DFT results

Si₃H₈ on the Sc/Si-terminated ScSi(010) surface (c < a < b setting) | RPBE//rev-vdW-DF2 (remark: the same calculation in rev-vdW-DF2 missed its lab check on binding energies; some starts fell apart, so it may be short-lived) | harmonic free energy of adsorption at 10 Pa (200 °C): 0.50 eV | harmonic free energy of adsorption at 10 Pa (300 °C): 0.82 eV | harmonic free energy of adsorption at 10 Pa (400 °C): 1.14 eV
molybdenum acetylacetonate complex Mo(acac)3 adsorbed on Mo(110), acac: acetylacetonate | optB88-vdW//rev-vdW-DF2 (remark: the same calculation in rev-vdW-DF2 missed its lab check on binding energies) | harmonic free energy of adsorption at 10 Pa (200 °C): -4.73 eV | harmonic free energy of adsorption at 10 Pa (300 °C): -4.31 eV | harmonic free energy of adsorption at 10 Pa (400 °C): -3.90 eV
SiH₃CH₂CHCH₂ on the mixed cobalt/silicon-terminated CoSi (100) surface | optB88-vdW//rev-vdW-DF2 (remark: the same calculation in rev-vdW-DF2 missed its lab check on binding energies; some starts fell apart, so it may be short-lived) | harmonic free energy of adsorption at 10 Pa (200 °C): -0.66 eV | harmonic free energy of adsorption at 10 Pa (300 °C): -0.37 eV | harmonic free energy of adsorption at 10 Pa (400 °C): -0.07 eV
Mo₂N(001) slab (β phase, Mo/N termination) with CH₃Br adsorbed | r2SCAN+rVV10//rev-vdW-DF2 (remark: the same calculation in rev-vdW-DF2 missed its lab check on binding energies) | harmonic free energy of adsorption at 10 Pa (200 °C): 0.16 eV | harmonic free energy of adsorption at 10 Pa (300 °C): 0.37 eV | harmonic free energy of adsorption at 10 Pa (400 °C): 0.58 eV
NO adsorbed on the Ru (0001) facet | r2SCAN+rVV10//rev-vdW-DF2 (remark: the same calculation in rev-vdW-DF2 missed its lab check on binding energies) | harmonic free energy of adsorption at 10 Pa (200 °C): -1.67 eV | harmonic free energy of adsorption at 10 Pa (300 °C): -1.42 eV | harmonic free energy of adsorption at 10 Pa (400 °C): -1.18 eV
C6H6 adsorbed on Ru/Si-terminated CsCl-type RuSi(110) | r2SCAN+rVV10//rev-vdW-DF2 (remark: the same calculation in rev-vdW-DF2 missed its lab check on binding energies) | harmonic free energy of adsorption at 10 Pa (200 °C): 0.42 eV | harmonic free energy of adsorption at 10 Pa (300 °C): 0.68 eV | harmonic free energy of adsorption at 10 Pa (400 °C): 0.92 eV
MoF₄* on the Si-terminated hexagonal MoSi₂(101̄1) surface | RPBE//rev-vdW-DF2 (remark: the same calculation in rev-vdW-DF2 missed its lab check on binding energies; the surface itself rearranges) | harmonic free energy of adsorption at 10 Pa (200 °C): 0.40 eV | harmonic free energy of adsorption at 10 Pa (300 °C): 0.71 eV | harmonic free energy of adsorption at 10 Pa (400 °C): 1.02 eV
NH₃ on a C54 TiSi₂(131) surface terminated by both Si and Ti atoms (indexed with a < b < c) | r2SCAN+rVV10//rev-vdW-DF2 (remark: the same calculation in rev-vdW-DF2 missed its lab check on binding energies) | harmonic free energy of adsorption at 10 Pa (200 °C): -0.48 eV | harmonic free energy of adsorption at 10 Pa (300 °C): -0.27 eV | harmonic free energy of adsorption at 10 Pa (400 °C): -0.06 eV
Rh(C2H4)2Cp adsorbed on Rh(211) | optB88-vdW//rev-vdW-DF2 (remark: the same calculation in rev-vdW-DF2 missed its lab check on binding energies; some starts fell apart, so it may be short-lived) | harmonic free energy of adsorption at 10 Pa (200 °C): -1.50 eV | harmonic free energy of adsorption at 10 Pa (300 °C): -1.19 eV | harmonic free energy of adsorption at 10 Pa (400 °C): -0.89 eV
F adatom on the Al-terminated (100) surface of RuAl | r2SCAN+rVV10//rev-vdW-DF2 (remark: the same calculation in rev-vdW-DF2 missed its lab check on binding energies) | harmonic free energy of adsorption at 10 Pa (200 °C): -4.72 eV | harmonic free energy of adsorption at 10 Pa (300 °C): -4.52 eV | harmonic free energy of adsorption at 10 Pa (400 °C): -4.32 eV
atomic Cl adsorbed on Si-terminated TiSi(210) (axes b < c < a) | rev-vdW-DF2 (remark: this method missed its lab check on binding energies) | harmonic free energy of adsorption at 10 Pa (200 °C): -2.77 eV | harmonic free energy of adsorption at 10 Pa (300 °C): -2.57 eV | harmonic free energy of adsorption at 10 Pa (400 °C): -2.37 eV
SiH₃N(C(CH₃)(NCH₃))(CH₃) on NiSi(111) with mixed Ni–Si termination | rev-vdW-DF2 (remark: this method missed its lab check on binding energies; some starts fell apart, so it may be short-lived) | harmonic free energy of adsorption at 10 Pa (200 °C): -0.68 eV | harmonic free energy of adsorption at 10 Pa (300 °C): -0.33 eV | harmonic free energy of adsorption at 10 Pa (400 °C): 0.02 eV